crystal	system	method	remark	result
H-terminated Ge(100)-(2×1) (one H per dimer atom)	O atom (in HO3; bonded to H and O) of reacted O3 (turned into HO3 (with H from the slab, on Ge)), surface coverage 0.78 nm⁻²	r2SCAN ΔSCF on r2SCAN+rVV10 geometries	not checked against measurements; other products may be lower; less sure, as electrons probably drifted into a level that the hole pulls down	core-level O 1s binding-energy shift (relative to O bonded to O in gaseous O3) -4.10 eV; final-state (screening) part of the O 1s shift (relative to O bonded to O in gaseous O3) -2.52 eV
zinc-blende ZnS(110) at 1 ML H<sub>2</sub>S (one per top Zn), a third of it split into SH and H	O atom (bonded to S and Zn of the surface) of reacted O3 (split into HO2 (with H from the slab, on S) and HOS (with SH from the slab, on Zn)), surface coverage 0.82 nm⁻²	HSE06 ΔSCF on r2SCAN+rVV10 geometries	not checked against measurements; the surface is metastable, as it has a lower form; other products may be lower	core-level O 1s binding-energy shift (relative to O bonded to O in gaseous O3) -4.18 eV
amorphous indium gallium oxide with an atomic In:Ga ratio of 3:1	O atom (neighbours Ga at 1.83 Å (which has 5 O), Ga at 1.99 Å (6 O), In at 2.14 Å (5 O), In at 2.36 Å (5 O); 2.85 Å from the defect) at an O vacancy (charge 0; the missing O was bonded to 4 In; nearest metals In at 1.7 Å, In at 2.3 Å, In at 2.6 Å, In at 2.7 Å and Ga at 2.9 Å)	HSE06 ΔSCF on r2SCAN geometries	not checked against measurements; a learned potential made the glass; it may ionize in a larger cell	core-level O 1s binding-energy shift (relative to its element's mean in the defect-free film) 0.38 eV
amorphous Al<sub>2</sub>O<sub>3</sub> film on amorphous InGaZn<sub>4</sub>O<sub>7</sub>	O atom (bonded to 3 Zn at 1.90 to 2.04 Å and 1 Sn at 2.09 Å; bonded to the added Sn; 6.2 Å into the amorphous InGaZn4O7 from the other interface) at Sn on Zn's site with added H (charge +3; 6.2 Å into the amorphous InGaZn4O7 from the interface) in a stack	r2SCAN ΔSCF on HSE06 geometries	atoms' shifts narrowly missed their lab check; one small model of the interface; includes a wider rearrangement of the stack	core-level O 1s binding-energy shift (relative to the same atom without the defect) 0.97 eV